Calculated properties

PBE0-D3(BJ) gives the gas-phase reaction Si(NHEt)(OMe)3 → SiH(OMe)3 + HN=CHMe (remark: not checked against measurements) a reaction enthalpy at 298 K of 171.1 kJ/mol and a reaction entropy at 298 K and 1 bar of 179 J/(mol K).
LAK on r²SCAN geometries gives a metal with a share of the trapped electrons at an O vacancy (charge 0) in amorphous In-Ga-O with In:Ga = 1:5 (remark: such values missed their lab check, which had only other elements; a learned potential made the glass) a size of the quadrupole coupling C_Q of ¹¹⁵In (mean over 4 sites where that is In) of 236 MHz, a size of the quadrupole coupling C_Q of ¹¹⁵In (lowest of 4 sites where that is In) of 199 MHz, a size of the quadrupole coupling C_Q of ¹¹⁵In (highest of 4 sites where that is In) of 260 MHz and a scatter (1σ) of the size of the quadrupole coupling C_Q of ¹¹⁵In (over 4 sites where that is In) of 28 MHz.